{"compound": "AgCu3Al4Te8", "space_group": "P1", "method": "DFT-HSE06", "calculated band gap including spin-orbit coupling [eV]": 1.98}
{"compound": "Sc5Se7", "space_group": "P-1", "method": "r²SCAN+rVV10", "surface energy weighted by Wulff facet area fractions [J/m^2]": 0.656, "area fraction of the dominant facet family in the Wulff shape [%]": 28, "flatness of the minimum-surface-energy crystal shape": 1.1, "elongation of the equilibrium morphology": 1.08, "Wulff crystal sphericity": 0.86, "formation energy of a 5 nm nanoparticle [eV atom⁻¹]": -1.836}
{"compound": "ordered CuIn0.5Al0.5Te2", "space_group": "I-4", "method": "r²SCAN+rVV10", "K_0 [GPa]": 55}
{"compound": "ordered CdTe0.875Se0.125", "space_group": "F-43m", "system": "substitutional Ni on the Cd site", "method": "the study of a defect in HSE06 (with r²SCAN+rVV10's lattice and size correction)", "E_A − E_VBM of the defect (HSE06) [eV]": 1.15, "deepest defect energy level above the VBM or below the CBM, whichever is closer (DFT-HSE06) [eV]": 0.25}
{"compound": "(110) AuSn5Se4 surface", "space_group": "I4/m", "system": "slab: large", "method": "the study of adsorption in HSE06+D4 (starting from r²SCAN+rVV10's structures)", "energy of adsorption of CO from the D4-corrected HSE06 hybrid functional [eV]": -0.16}
{"compound": "Sr2Zn3O5", "space_group": "Amm2", "method": "DFT-r2SCAN", "magnetic moment per atom [μB per atom]": 0.0}
{"compound": "La2Mo2C3", "space_group": "C2/m", "method": "DFT-r2SCAN", "magnetic moment per atom [μB per atom]": 0.0}
{"compound": "(110) magnesium boronitride surface", "space_group": "P4/mmm", "method": "DFT-r2SCAN", "valence band maximum below the vacuum level [eV]": 3.8}
{"compound": "Hf3Zr6O", "space_group": "Cmc21", "system": "interstitial Li atom", "method": "DFT-r2SCAN", "binding energy of a single interstitial Li atom [eV]": -2.43, "intercalation voltage for one added Li atom [V]": -2.43, "ΔV on adding one Li atom [Å3]": 11.7, "ΔM_tot of the cell on adding one Li atom [μ_B]": 0.00}
{"compound": "MnZr2N3", "space_group": "C2/m", "method": "DFT-r2SCAN", "magnetic moment per atom [μB per atom]": 0.0}
{"compound": "ordered Mg0.25Hg0.5Cd0.25S", "space_group": "I-42m", "method": "a search for surface states (r²SCAN+rVV10)", "calculated surface electronic gap from a semilocal exchange-correlation functional [eV]": 1.12}
{"compound": "(3-2-12) Ba6SrZr(BO3)6 surface", "space_group": "R-3", "method": "DFT-r2SCAN", "semi-local DFT ionization potential (IP) [eV]": 5.75, "electron affinity χ from a semilocal functional [eV]": 1.06}
{"compound": "La16RhSi11", "space_group": "P-4", "method": "DFT-r2SCAN", "volume per atom [Å3/atom]": 29}
{"compound": "PrRhSi2", "space_group": "Cmcm", "system": "(110) surface", "method": "DFT-r2SCAN", "surface formation energy [J/m^2]": 1.5}
{"compound": "(001) MgTiNi surface", "space_group": "P4/nmm", "method": "DFT-r2SCAN", "remark": "on (001), next to Mg and Ni", "r2SCAN energy of H2 fragments coadsorbed on neighboring sites [eV]": -0.43}
{"compound": "magnesium hafnate", "space_group": "R-3", "method": "DFT-r2SCAN", "formation energy from the elements [eV atom⁻¹]": -3.4}